DFT results

GaRuSc2C [P4/mmm, No. 123] by r²SCAN => elastic constant C11 259 GPa, elastic constant C12 32.6 GPa, elastic constant C13 76.9 GPa, elastic constant C33 420 GPa, elastic constant C44 61.5 GPa, elastic constant C66 43.9 GPa
Rh7Y3P4 [C2/m, No. 12] by r²SCAN => elastic constant C44 75.4 GPa, elastic constant C55 80.4 GPa, elastic constant C66 103 GPa, elastic constant C15 -12.7 GPa, elastic constant C25 10.7 GPa, elastic constant C35 20.3 GPa
As2TeSe2 [C2/m, No. 12] by r2SCAN+rVV10 => elastic constant C46 6.1 GPa
Zn5MgCa6 [Cmmm, No. 65] by r²SCAN => elastic constant C11 70.0 GPa, elastic constant C12 8.5 GPa, elastic constant C13 25.6 GPa, elastic constant C22 69.6 GPa, elastic constant C23 23.8 GPa, elastic constant C33 51.7 GPa
AlMg11Y [C2/m, No. 12] by r²SCAN => elastic constant C46 -0.2 GPa
CdNaSbS3 [C2/c, No. 15] by r²SCAN => elastic constant C44 12.8 GPa, elastic constant C55 15.1 GPa, elastic constant C66 17.1 GPa, elastic constant C15 -0.1 GPa, elastic constant C25 -0.5 GPa, elastic constant C35 0.6 GPa
NaFeSe2O8 [C2/m, No. 12] by r2SCAN+U => elastic constant C11 77.5 GPa, elastic constant C12 37.0 GPa, elastic constant C13 13.5 GPa, elastic constant C22 168 GPa, elastic constant C23 26.1 GPa, elastic constant C33 43.6 GPa
Zn2O5S [C2/m, No. 12] by r²SCAN => elastic constant C44 27.5 GPa, elastic constant C55 29.9 GPa, elastic constant C66 30.5 GPa, elastic constant C15 12.7 GPa, elastic constant C25 39.9 GPa, elastic constant C35 33.9 GPa
tetragonal Bi2Pd by r2SCAN+rVV10 => elastic constant C11 98.9 GPa, elastic constant C12 59.4 GPa, elastic constant C13 46.8 GPa, elastic constant C33 68.1 GPa, elastic constant C44 13.6 GPa, elastic constant C66 19.9 GPa
CaBa3Ge2 [Ibam, No. 72] by r²SCAN => elastic constant C44 8.8 GPa, elastic constant C55 19.8 GPa, elastic constant C66 15.1 GPa
Ti3O [P-31c, No. 163] by r²SCAN => elastic constant C11 222 GPa, elastic constant C12 174 GPa, elastic constant C13 92.3 GPa, elastic constant C33 337 GPa, elastic constant C44 106 GPa, elastic constant C15 -27.3 GPa
C9H13NO2S [P21] by r2SCAN+rVV10 => elastic constant C46 0.6 GPa
C28H26Cu2N6S4 [P-1, No. 2] by r2SCAN+rVV10 => elastic constant C44 6.3 GPa, elastic constant C55 8.1 GPa, elastic constant C66 8.4 GPa, elastic constant C14 -1.7 GPa, elastic constant C15 0.9 GPa, elastic constant C16 1.6 GPa
Sn5Ru2Sc4 [P2/m, No. 10] by r²SCAN => elastic constant C46 -0.7 GPa
CuRhSc2 [Pmma, No. 51] by r²SCAN => elastic constant C11 179 GPa, elastic constant C12 87.6 GPa, elastic constant C13 82.5 GPa, elastic constant C22 177 GPa, elastic constant C23 88.1 GPa, elastic constant C33 187 GPa
BaMgCo2F8 [P-1] by r2SCAN+U => elastic constant C44 25.0 GPa, elastic constant C55 29.6 GPa, elastic constant C66 45.3 GPa, elastic constant C14 6.7 GPa, elastic constant C15 -13.6 GPa, elastic constant C16 10.9 GPa
CuIrLa [Imma, No. 74] by r²SCAN => elastic constant C11 191 GPa, elastic constant C12 100 GPa, elastic constant C13 129 GPa, elastic constant C22 213 GPa, elastic constant C23 76.0 GPa, elastic constant C33 169 GPa
RhCa6Ba2 [Fm-3m, No. 225] by r²SCAN => elastic constant C11 20.4 GPa, elastic constant C12 11.9 GPa, elastic constant C44 11.3 GPa
MnTi4Hf [C2/m, No. 12] by r²SCAN => elastic constant C44 57.2 GPa, elastic constant C55 67.1 GPa, elastic constant C66 72.1 GPa, elastic constant C15 9.0 GPa, elastic constant C25 -8.6 GPa, elastic constant C35 -4.2 GPa
monoclinic dysprosium sesquioxide by r²SCAN => elastic constant C44 42.1 GPa, elastic constant C55 79.4 GPa, elastic constant C66 101 GPa, elastic constant C15 19.8 GPa, elastic constant C25 19.2 GPa, elastic constant C35 -5.1 GPa
Al3V13 [Amm2, No. 38] by r²SCAN => elastic constant C11 244 GPa, elastic constant C12 107 GPa, elastic constant C13 65.7 GPa, elastic constant C22 218 GPa, elastic constant C23 105 GPa, elastic constant C33 273 GPa
V2TiB [Cmcm, No. 63] by r²SCAN => elastic constant C44 16.7 GPa, elastic constant C55 114 GPa, elastic constant C66 89.7 GPa
Ru3Sc3BP2 [P-62m, No. 189] by r²SCAN => elastic constant C11 359 GPa, elastic constant C12 120 GPa, elastic constant C13 114 GPa, elastic constant C33 272 GPa, elastic constant C44 128 GPa
Sr4Sb2O [P21/m] by r2SCAN+rVV10 => elastic constant C44 22.0 GPa, elastic constant C55 24.5 GPa, elastic constant C66 14.4 GPa, elastic constant C15 -20.0 GPa, elastic constant C25 0.4 GPa, elastic constant C35 1.8 GPa